First-principles data

AgSbSe (Pnma) by LAK (remark: doubtful: it includes the strain energy of another functional's geometry) → E<sub>f</sub> -0.19 eV per atom
Ti<sub>2</sub>W<sub>2</sub>Co<sub>2</sub>NiPt (Cmmm), -1% equibiaxial strain in (001) by vdW-DF-cx → D(E) averaged from about 0.2 eV below to about 0.2 eV above E<sub>F</sub> 0.963 states/eV per atom